Simulation summary

Li9MgIrPd7In6 (space group P2) by r2SCAN+rVV10 => shear modulus 25 GPa, Young's modulus 69 GPa
orthorhombic Sn2Zr2Y3Ge (space group Cmcm) by DFT (r2SCAN) => shear modulus 56 GPa, Young's modulus 139 GPa
monoclinic SnHf3O8 (space group P2) by DFT (r2SCAN) => shear modulus 82 GPa, Young's modulus 216 GPa
hexagonal Au5K (space group P6/mmm) by DFT (PBEsol) => shear modulus 36 GPa, Young's modulus 96 GPa
monoclinic Lu2Te3 (space group C2/m) by r2SCAN+rVV10 => shear modulus 19 GPa, Young's modulus 47 GPa
rhombohedral GdRbO2 (space group R-3m) by r2SCAN+rVV10 => shear modulus 50 GPa, Young's modulus 126 GPa
cubic TiScN2 (space group Fd-3m) by DFT (r2SCAN) => shear modulus 194 GPa, Young's modulus 463 GPa
orthorhombic Pt2FeTi (space group Pmmn) by DFT (r2SCAN) => shear modulus 78 GPa, Young's modulus 209 GPa